Formula	Space group	Method	Electron effective mass [electron masses]
Na2Al2ZrS6	#12	r²SCAN	0.92
GeHTe	#2	r2SCAN+rVV10	0.14
Tl2Pb3Br8	#12	r2SCAN+rVV10	0.58
Cr3(PO4)2	#2	r2SCAN+U	15.00
K2CeCu2Se4	#12	r2SCAN+rVV10	25.00
Rb2AgCl3	#62	r2SCAN+rVV10	0.45
ZnGaAlTeSe3	#1	r2SCAN+rVV10	0.27
double half-Heusler Ti2Ni2InSb	-	r²SCAN	0.91
Tl3Sc2SbS6	#12	r²SCAN	0.29
Rb3CaGe2Cl9	#164	r2SCAN+rVV10	0.67
HfP2S6	Fdd2	r2SCAN+rVV10	1.80
cryolite-type Na3GaF6	-	r²SCAN	0.58